{"formula": "Ge dangling bond (backed by two Si and one Ge) with N in place of the Ge near the interface of SiO2 on relaxed Si0.5Ge0.5(001)", "case": "z = 1.4 Å into Si0.5Ge0.5, with z = 0 at interface 1", "xc": "HSE06", "remark": "one site in one model; one charge is only metastable; includes a wider rearrangement of the stack; this method missed its lab check", "transition level above valence band of Si0.5Ge0.5 (+2/+1) [eV]": -0.39, "transition level above valence band of Si0.5Ge0.5 (+2/0) [eV]": -0.85, "transition level above valence band of Si0.5Ge0.5 (+1/0) [eV]": -1.30}